According to r2SCAN, Zr4AgZn (P4/mmm) has an average DOS within approximately ±0.2 eV of the Fermi level of 0.750 states/eV per atom.
At the PBEsol level, a substitutional tellurium impurity at the chlorine site (Te_Cl) in Sr3SiCl2 (C2/m) (1 of 10 replaced) shows a ΔE_sub of 0.87 eV.
According to PBEsol, a substitutional lead impurity at the indium site (Pb_In) (site 1 of 6) in In3AlN4 (P3m1) (1 of 18 replaced) has a ΔE_sub of 1.86 eV.
According to r2SCAN, MoCo3Si5 (P3m1) has a cell volume per atom of 13.1 A^3/atom.
According to PET-OMat-S (machine-learned potential), FeCo2Ni5 (Cmmm) has a shear modulus (VRH average) of 90.20 GPa, a Young's modulus (Voigt–Reuss–Hill average) of 232.7 GPa, a highest Γ-point phonon frequency of the simulation cell of 274.5 cm⁻¹, a ΔH_mix relative to Co3Ni5 (Cmmm) and Fe3Ni5 (Cmmm) of 0.153 meV atom⁻¹, an isotropic Poisson ratio (VRH) of 0.290 and an aggregate compressional wave velocity VP of 5.854 km/s.
According to PBEsol, RuNbO4 (I41md) has a magnetization M of 0.10 Bohr magnetons per atom.
At the r2SCAN level, a substitutional indium impurity at the aluminum site (In_Al) in a sheet of MgAl2Se4 (1 of 8 replaced) shows an ionisation energy of 5.27 eV.
According to HSE12, MnHfSb2 (10-10) (P-3m1) (d_slab = 3.4 Å) (remark: doubtful) has a work function φ of 4.54 eV.
According to r2SCAN, a (100) thin film of Ti2PtNi2 (thickness ≈ 10 Å, indices referred to the ordered cell, Fe substituted for the outermost Ni) (remark: doubtful) has a magnetization M of 0.26 Bohr magnetons per atom.
At the mBEEF level, ScRh3B4 (P6_3/m) shows an average DOS within approximately ±0.4 eV of the Fermi level of 0.172 states/eV per atom.
According to r2SCAN, Zr2IrP (P2_1/m) has a unit cell dimension a of 5.318 Å, a b-axis length of 3.819 Å, a c-axis length of 7.598 Å, a mass density of 9.262 g cm⁻³, a mean nearest-neighbour distance of 2.610 Å and a cell angle beta (conventional cell) of 109.5 degrees.
According to PBEsol, a neutral oxygen vacancy defect (Vac_O) (site 3 of 3) in AlZrTaO6 (P4_2nm) (supercell size: 36 atoms, reference: pure elements) has a formation energy of 6.67 eV.